- ordered Mg0.5Zn0.5Te0.5Se0.5 (R3m, no. 160), Cr-on-Mg substitution (CrMg): r2SCAN+rVV10 with HSE06 band edges unpaired electrons (charge +1) 3, unpaired electrons (charge 0) 4, unpaired electrons (charge -1) 5
- Zn4Se3S (R3m), S vacancy: r2SCAN with HSE06 band edges (remark: further charges may be stable) transition level above valence band (+2/0) 1.28 eV, transition level below conduction band (+2/0) 1.20 eV, transition level above valence band (0/-2) 2.27 eV, transition level below conduction band (0/-2) 0.20 eV
- fluorite CaF2, S-on-F substitution (SF): r2SCAN with HSE06 band edges (remark: further charges may be stable) transition level above valence band (0/-1) 4.83 eV, transition level below conduction band (0/-1) 4.62 eV
- Ba3ZnON2 (P4/mmm, no. 123), Mn-on-Zn substitution (MnZn): r2SCAN with HSE06 band edges (remark: further charges may be stable) emission width at 300 K (hole capture at charge 0) 0.33 eV
- Mg2P2Se6 (R-3), P vacancy: r2SCAN+rVV10 with HSE06 band edges emission width at 300 K (hole capture at charge 0) 0.40 eV
- PrSn2 (Cmmm, no. 65), (110)-oriented surface, outermost layer Sn, subsurface Pr and, on the other side, outermost layer Sn, subsurface Sn and Pr: r2SCAN meta-GGA mean surface energy 0.84 J/m², mean tensile surface stress averaged over directions 1.3 N/m
- monoclinic GaAlO3, Al-on-Ga antisite (AlGa), in the growth that favours it most: r2SCAN with HSE06 band edges formation energy with Fermi level in mid gap -0.01 eV
- α-Li3AlH6, (21-34)-oriented surface, outermost layer Li2H3, subsurface Li2Al2H6: r2SCAN meta-GGA filled surface states above valence top 0.34 eV, empty surface states below conduction bottom 0.24 eV, tensile surface stress averaged over directions 0.3 N/m
- ordered Hf0.5Zr0.5O2 (Pc, no. 7), Ta-on-Hf substitution (TaHf), an ordered alloy: HSE06 hybrid DFT (remark: some electrons of Ta_Hf(-3) may be the host's own; some electrons of Ta_Hf(-4) may be the host's own) transition level above valence band (-3/-4) 5.43 eV, transition level below conduction band (-3/-4) 0.15 eV
- YMn4Al8 (I4/mmm, no. 139), (110)-oriented surface, outermost layer half a layer of Mn, subsurface 2 Al: r2SCAN meta-GGA work function 4.35 eV
- ZrAl8C7 (R-3m), Al migration by the vacancy mechanism, path: the easiest: r2SCAN on a learned potential's paths migration barrier 1.32 eV
- 4H-ZnS (P63mc), Zn on S's site, site 2a at 0 0 0.19: r2SCAN with HSE06 band edges (remark: further charges may be stable) transition level above valence band (+2/+1) 1.74 eV, transition level below conduction band (+2/+1) 1.66 eV, transition level above valence band (+1/0) 1.99 eV, transition level below conduction band (+1/0) 1.41 eV, transition level above valence band (0/-1) 2.78 eV, transition level below conduction band (0/-1) 0.63 eV
- SrTiSiO5 (C2/c, no. 15), H in an interstitial position (H_{i}): r2SCAN with HSE06 band edges (remark: further charges may be stable) transition level above valence band (+1/0) 3.70 eV, transition level below conduction band (+1/0) 0.82 eV
- Zr3SiO8 (I-42m, no. 121), Er-on-Zr substitution (ErZr), site 2a at 0 0 0: r2SCAN with HSE06 band edges emission width at 300 K (electron capture at charge 0) 0.63 eV
- Li4P2S6 (P-3m1, no. 164), Se-on-S substitution (SeS), site 6i at 0.23 0.77 0.24: r2SCAN with HSE06 band edges (remark: further charges may be stable) emission width at 300 K (electron capture at charge +1) 0.44 eV
- monoclinic ZrO2 (P2_1/c, no. 14), La-Ti pair (LaZr–TiZr): HSE06 hybrid DFT (remark: the host may rearrange around La_Zr–Ti_Zr(+1)) binding energy (positive if they attract) (La_Zr(0) + Ti_Zr(+1) → La_Zr–Ti_Zr(+1)) 0.57 eV